Compound  Space group  System  Theory  Cell volume per atom [Å³ per atom]
Sn2InAg  #187  uniaxial [11-20] strain of -3%  PET-OMat-S (machine-learned potential)  27.1
ordered Sn0.5Ge0.5S0.5Se0.5  #31  -  DFT-LDA  22.3